Simulation summary

ordered Mg0.75Cd0.25Te (space group P-43m, No. 215), substitutional phosphorus on the tellurium site, ordered phase of the alloy | DD-RSH-CAM (remark: a charge may not be stable; this method missed its lab check) | max. stable charge state q: 3 e
ceria (ceric oxide), interstitial gold | DD-RSH-CAM (remark: a further charge may be stable; a lower state may be missing; this method missed its lab check) | max. stable charge state q: 5 e | lowest stable net charge: 0.00 e
ordered Hf0.5Zr0.5O2 (space group P21, No. 4), substitutional cadmium on the hafnium site, ordered phase of the alloy | DD-RSH-CAM (remark: a further charge may be stable) | max. stable charge state q: 0.00 e | lowest stable net charge: -2 e
orthorhombic diantimony trisulfide, substitutional boron on the antimony site, substitutional on Wyckoff letter c (multiplicity 4), sulfur coordination number 6, mean neighbour distance 2.84 Å | r²SCAN+rVV10 with HSE06 band edges (remark: a further charge may be stable) | max. stable charge state q: 0.00 e
ordered In0.25Al0.75As (space group P-43m, No. 215), substitutional boron on the arsenic site, ordered phase of the alloy | DD-RSH-CAM | max. stable charge state q: 0.00 e | lowest stable net charge: -2 e
magnesium aluminium oxide spinel (space group Fd-3m, No. 227), substitutional yttrium on the magnesium site | DD-RSH-CAM (remark: a lower state may be missing; the carriers may be the host's own; a further charge may be stable; this method missed its lab check) | max. stable charge state q: 1 e